Computed values

| Formula | Functional | Remark | Thermochemical threshold energy at 0 K [eV] |
|---|---|---|---|
| gas-phase dissociative electron attachment e⁻ + SiF(NHMe) → Si(NHMe) + F⁻ | PBE0-D3(BJ)//ωB97X-D3(BJ) | not checked against measurements | 2.88 |